DFT results

DD-RSH-CAM predicts that Ge on B's site in zinc-blende BP (F-43m) (remark: this charge state isn't settled) has a d_NN(Ge–P) at q = 0 of 2.20 Å and a Ge displacement from the ideal lattice site, charge state 0 of 0.01 Å.